## gas-phase reaction Rh(MeCp)(cod) → Rh(MeCp) + cod, cod: 1,5-cyclooctadiene
CCSD(T)//PBE0-D3(BJ) results
remark: not checked against measurements
bond dissociation energy at 298 K (as an enthalpy): 393.5 kJ/mol